Simulation summary

Q: What does r2SCAN+rVV10 shifted to the HSE06 gap give for monoclinic C10H10Br4MnN2 in No. 15?
A: The refractive index at 27° from [001] at a wavelength of 589 nm is 1.75, the index of refraction for b-polarized light (589 nm) is 1.99 and the principal refractive index at 589 nm (51° from a) is 2.10.